crystal & symmetry & case & functional & remark & result \\
\hline
substrate-free HfO2 film 6 cation layers thick, cut parallel to the (010) plane of the monoclinic P21/c crystal & - & with 1 HCl taken up on each face per 26 Å² cell & one-shot HSE06 on r²SCAN+rVV10 orbitals and geometries & not checked against measurements & γ_surf (mean of both faces, relative to the crystal and free HCl at 0 K) 0.81 J m⁻²; total energy referenced to the bulk monoclinic (P21/c) crystal and isolated HCl molecules at T = 0 K 222.7 meV per cation; E_ads per HCl on the clean slab (negative if exothermic) -1.020 eV \\
t-ZrO2 (110) slab in vacuum (P42/nmc, 6 cation layers) & - & indexed on a 3.6 × 3.6 × 5.2 Å cell, 1×2 cell, bare, held to its symmetry & HSE06 on r²SCAN+rVV10 geometries & not checked against measurements; keeps its phase only while its symmetry is held & γ_surf (mean of both faces) 1.66 J m⁻²; energy above the bulk monoclinic (P21/c) polymorph 551.1 meV per cation; magnitude of the vacuum potential step across the slab 0.00 eV \\
I41/amd TiO2 (anatase) as a freestanding (100) slab 8 cation layers thick & - & 2×1 cell, with 10 H2O taken up on each face per 72 Å² cell & LDA on r²SCAN+rVV10 geometries & the same calculation in r2SCAN+rVV10 missed its lab check & γ_surf (mean of both faces, relative to the crystal and free H2O at 0 K) -1.61 J m⁻²; E_ads per H2O on the clean slab (negative if exothermic) -1.131 eV \\
cubic GaN (100) slab model (rock salt, Fm-3m, 5 cation layers, no substrate) & - & bare & LDA on r²SCAN+rVV10 geometries & not checked against measurements & γ_surf (mean of both faces) 1.25 J m⁻²; energy relative to bulk wurtzite (P63mc) 1151.0 meV per cation; energy of the crystal that it was cut from relative to the bulk wurtzite (P63mc) phase 872.5 meV per cation; magnitude of the vacuum potential step across the slab 0.01 eV \\
Si2V (10-13) & P6222 & outer planes as cut: Si/Si2/V/Si2 at depths of 0.0/0.3/0.6/0.9 Å & rev-vdW-DF2 & not checked against measurements & γ_surf (at mid-range chemical potentials) 2.31 J m⁻²; γ_surf (Si-poor limit) 2.39 J m⁻²; γ_surf (Si-rich limit) 2.23 J m⁻² \\
CuAl & C2/m & (100) surface, outer planes as cut: Al/Cu/AlCu/Cu at depths of 0.0/0.1/1.2/2.3 Å, axes: 12.1 × 4.1 × 6.9 Å & RPBE//rev-vdW-DF2 & not checked against measurements & γ_surf 1.14 J m⁻² \\
substrate-free Hf0.5Zr0.5O2 film 6 cation layers thick, cut parallel to the (100) plane of the monoclinic P21/c crystal & - & Hf and Zr in alternate planes, with 2 × (O replaced by NH) on each face per 27 Å² cell & HSE06 on r²SCAN+rVV10 geometries & not checked against measurements & γ_surf (mean of both faces, relative to the crystal and free NH3 and H2O at 0 K) 2.65 J m⁻²; total energy referenced to the monoclinic (P21/c) bulk crystal and isolated NH3 and H2O at T = 0 K 755.3 meV per cation; energy per O-to-NH exchange on the clean film by reaction with NH3 and loss of H2O (products minus reactants) 0.797 eV \\
cubic MgO (100) slab model (rock salt, Fm-3m, 8 cation layers, no substrate) & - & at -2% biaxial strain, bare & PBEsol on r²SCAN+rVV10 geometries & not checked against measurements & γ_surf (mean of both faces, relative to the equally strained crystal) 0.91 J m⁻²; energy relative to the bulk rock salt (Fm-3m) phase without strain 146 meV per cation; energy of the equally strained crystal that it was cut from relative to the bulk rock salt (Fm-3m) phase without strain 27.0 meV per cation; magnitude of the vacuum potential step across the slab 0.00 eV \\